First-principles data

Compound & Case & Method & Remark & Average cation Bader charge in cation layer 7 (counted from the surface with the higher vacuum level) [e] & Average cation Bader charge in cation layer 8 (counted from the surface with the higher vacuum level) [e] \\
\hline
unsupported (112) nanosheet comprising 8 cationic layers of t-HfO$_{2}$ (P42/nmc) & indexing cell 3.6 Å × 3.6 Å × 5.2 Å, HCl uptake of 3 per 36 Å² per side & r2SCAN+rVV10 & not checked against measurements; it may have no barrier to the lower form; sensitive to the arrangement of H; only metastable & 2.66 & 2.62 \\